Calculated properties

formula & symmetry & case & functional & remark & relaxation energy (charge -1, from the geometry of charge -2) [eV] & Huang Rhys factor (charge -1, from the geometry of charge -2) \\
\hline
monoclinic HfO2 & P21/c & Cu on Hf's site, net spin 2 μB at charge -1 and 1 μB at charge -2, in a metastable form at charge -1 & HSE06 & from an extrapolated curve; such values missed their lab check & 1.19 & 37 \\